Calculated properties

Task: estimate the RPBE result for Cu substituting for Al at the coincidence interface of RuAl(110) with Ti(0001) (one solute atom per 1.26 nm², matched at 10:18 surface cells, rotated by 5.3°, Ti strained by -2.2% and -4.2%) (remark: not checked against measurements; an idealized interface, with no sites tried inside the Ti; a lower structure may exist; a lower, rearranged form isn't counted).
Answer: E_seg,min (from a substitutional site in bulk RuAl, negative if bound) -0.59 eV